Calculated properties

crystal, case, method, remark, result
a free-standing (111) film of 3 cation layers cut from polar orthorhombic (Pca21) HfO2, "polar axis c, bare", HSE06 on r2SCAN+rVV10 geometries, not checked against measurements, "relative energy of the parent bulk polymorph, referenced to bulk monoclinic P21/c 72.4 meV per cation; electron potential energy in vacuum outside the positive polar surface minus that outside the negative one -1.26 eV"
cubic-derived (Fm-3m) ZrO2 (110) film with 8 layers of metal ions and vacuum on both sides, adsorbate-free, LDA on r2SCAN+rVV10 geometries, not checked against measurements, "relative energy of the parent bulk polymorph, referenced to bulk monoclinic P21/c 94.9 meV per cation"
free-standing (101) slab of tetragonal (P42/nmc) Hf0.5Zr0.5O2 with 3 cation layers, "indexed with a = 3.6 Å, b = 3.6 Å, c = 5.2 Å, alternating Hf/Zr layers, no adsorbates", LDA on r2SCAN+rVV10 geometries, not checked against measurements, "relative energy of the parent bulk polymorph, referenced to bulk monoclinic P21/c 84.7 meV per cation"